compound, space group, case, functional, result
BaPd2P2, "I4/mmm, tetragonal", -, rSCAN, density of states within about 0.2 eV of the Fermi energy 0.635 states/eV per atom
BaInSi2Ge, "Imm2, orthorhombic", on the lattice of BaInGa2Ge, r²SCAN+D3(BJ), density of states within about 0.2 eV of the Fermi energy 0.440 states/eV per atom
TaZrC, "P31m, trigonal", on the lattice of TaNbC, GAM, density of states within about 0.2 eV of the Fermi energy 0.597 states/eV per atom
Y4ZnGe3, "P4/mmm, tetragonal", -, mBEEF, density of states within about 0.2 eV of the Fermi energy 0.689 states/eV per atom
δ-Pd2Al3, "P-3m1, trigonal", +2% biaxial strain in the (11-20) plane, HSE06, density of states within about 0.2 eV of the Fermi energy 0.214 states/eV per atom; direction-averaged in-plane stress σ_ip (positive for tension) 4.732 GPa
YRu2P2, "I4/mmm, tetragonal", -, HISS, density of states within about 0.2 eV of the Fermi energy 0.228 states/eV per atom
NbMo4Pt2Al, "P-4m2, tetragonal", -, r²SCAN+SOC, density of states within about 0.2 eV of the Fermi energy 0.764 states/eV per atom
YNi3Cu2, "P6/mmm, hexagonal", -0.75% biaxial strain in the (0001) plane, r²SCAN+rVV10, density of states within about 0.2 eV of the Fermi energy 0.639 states/eV per atom; strain energy per atom 1.353 meV/atom; direction-averaged in-plane stress σ_ip (positive for tension) -2.234 GPa